When CuGaCl4 in P-42c is calculated with r2SCAN+rVV10, the largest acousto-optic figure of merit for longitudinal sound is 38.54 10⁻¹⁵ s³/kg, the largest Brillouin figure n⁷p²/ρv is 526 10⁻⁹ m² s/kg, the change of the mean refractive index with pressure is 37.33 10⁻³ per GPa and the largest stress-optic coefficient is 37.16 per TPa.